{"compound": "Mg3CuAl3Ge2", "space_group": "P-62m", "method": "PET-MAD-S 1.6 (machine-learned potential)", "volume [Å³/atom]": 17}
{"compound": "cubic ZrNi4Ag", "space_group": "F-43m", "method": "DFT (LDA)", "volume [Å³/atom]": 12}